Simulation summary

[DFT (PBEsol)] LiAgC2 (P-6m2), -1.5% biaxial strain in the (0001) plane: atomic volume = 15.7 Å3/atom
[MN15-L] HfPtS3Te (P3m1), +4.5% uniaxial strain along [0001]: calculated band gap = 0.53 eV
[r2SCAN meta-GGA] NiCuCl6 (R-3): D(E) averaged from about 0.2 eV below to about 0.2 eV above EF = 0.951 states/eV per atom
[r2SCAN+rVV10] CdClI (C2/m): atomic volume = 30.5 Å3/atom